Crystal & Space group & Functional & Remark & Formation energy per atom [eV atom⁻¹] \\
\hline
Hf$_3$ZrTi$_2$N$_6$ & P-6m2 & MS-PBEl & - & -1.59 \\
In$_6$N$_5$As & P31m & N12 & - & 0.21 \\
Sr2PdPtGe6 & Amm2 & BEEF-vdW & doubtful: it includes the strain energy of another functional's geometry & -0.52 \\
ScAu4Sn & P6/mmm & PET-OMat-S (machine-learned potential) & - & -0.39 \\
In$_3$NP$_2$ & P6$_3$mc & DFT (r2SCAN) & - & -0.12 \\
Pb$_2$HgSnSe$_4$ & R-3m & hybrid DFT (HSE06) & - & -0.42 \\
Sr$_2$ScSbO$_6$ & C2/m & DFT-LDA & doubtful: it includes the strain energy of another functional's geometry & -3.07 \\
ordered Ta$_{0.5}$Nb$_{0.5}$CoSi$_{0.5}$Ge$_{0.5}$ & I-4 & WC & doubtful: it includes the strain energy of another functional's geometry & -0.63 \\